RPBE//rev-vdW-DF2 run on the reaction Mo(CH2CHCH2)(CO)* → Mo(CO)* + CH2CHCH2* on Mo(110) (remark: this method puts whole depositions too far uphill) finished: reaction energy relative to isolated adsorbed species, without coadsorbate interactions = 0.35 eV
rev-vdW-DF2 run on *CH3NCCH → *CH2NCCH + *H on the Al/Co-terminated CoAl(110) facet (remark: not checked against measurements) finished: reaction energy relative to isolated adsorbed species, without coadsorbate interactions = -0.17 eV
RPBE//r2SCAN+rVV10 run on GaN(0001) with H background coverage around the reaction site, reaction CH3* + H* → CH4(g) (recombinative desorption) at two neighbouring top atoms (Sc-CH3 and Ga-H), H on 3 of every 4 surface atoms, 1.05 nm² slab cell (remark: not checked against measurements) finished: E_rxn to fully separated products = 0.16 eV
HSE06-D3(BJ)//r2SCAN+rVV10 run on α-cristobalite SiO2(101) with 4.9 single silanols per nm², reaction La-O-H* + Hf(NMe2)4 → La-O-Hf(NMe2)3* + HNMe2 (next cycle's ligand exchange; following O-H* + LaCp3 → O-La(C5H5)2* + CpH and then O-La(C5H5)2* + H2O → O-La(C5H5)(OH)* + CpH and then O-La(C5H5)(OH)* + H2O → O-La(OH)2* + CpH; the grafted La is bonded to two O and two OH of the surface), 1.63 nm² cell (remark: not checked against measurements) finished: energy of reaction between isolated reactants and isolated products = -1.80 eV, energy of the adsorbed products relative to the separated reactants, before desorption = -2.94 eV, desorption energy of the gaseous product = 1.14 eV
optB88-vdW//rev-vdW-DF2 run on reaction Ir(MeCp)(cod)* → Ir(cyclo[CCH2CH2CHCHCH2CH2CH])(MeCp)* + H* on Ir(111), cod: 1,5-cyclooctadiene (remark: this method puts whole depositions too far uphill) finished: reaction energy relative to isolated adsorbed species, without coadsorbate interactions = -2.48 eV
rev-vdW-DF2 run on *AlH2Cl → *AlH2 + *Cl on the Al/Rh-terminated RhAl(110) facet (remark: this method puts whole depositions too far uphill) finished: reaction energy relative to isolated adsorbed species, without coadsorbate interactions = 0.57 eV
r2SCAN+rVV10//rev-vdW-DF2 run on MoO2(NH2)Br* → MoO2(NH)Br* + H* on the Mo/N-terminated β-Mo2N(001) surface (remark: this method puts whole depositions too far uphill; the program warned about an electronic state) finished: reaction energy relative to isolated adsorbed species, without coadsorbate interactions = 0.44 eV
rev-vdW-DF2 run on *CH3N(C)CH3 + *O → *CH3N(C)CH2 + *OH on W(110) (remark: not checked against measurements) finished: reaction energy relative to isolated adsorbed species, without coadsorbate interactions = 0.92 eV
rev-vdW-DF2 run on the reaction Rh(CH2CHCHCH2)* + O* → Rh(CH2CHCHCH)* + OH* on Rh(111) (remark: this method puts whole depositions too far uphill) finished: reaction energy relative to isolated adsorbed species, without coadsorbate interactions = 0.08 eV
RPBE//rev-vdW-DF2 run on MoO(OH)Br2* dissociation to MoOBr2* + OH* on Si-terminated MoSi2(112) (tetragonal phase) (remark: this method puts whole depositions too far uphill; the surface itself rearranges) finished: reaction energy relative to isolated adsorbed species, without coadsorbate interactions = -0.89 eV
rev-vdW-DF2//r2SCAN+rVV10 run on amorphous Si2N2O surface terminated with 1.7 NH2, 3.4 OH and 3.4 NH groups per nm², reaction N-H* + SiHCl3 → N-SiHCl2* + HCl, A = 1.18 nm² per cell (remark: not checked against measurements; its edge-sharing tetrahedra may be unusually reactive; one patch of a glass that a learned potential made; the product isn't quite the equation's; the slab has a lower form) finished: ΔE, separated reactants → separated products = 0.00 eV
RPBE//r2SCAN+rVV10 run on bare TiC(100) surface, reaction BuSH → C4H9S* + H* (by C-H scission; BuSH = butanethiol), A = 1.21 nm² per cell (remark: not checked against measurements) finished: reaction energy from the separated reactants to the adsorbed products = 1.45 eV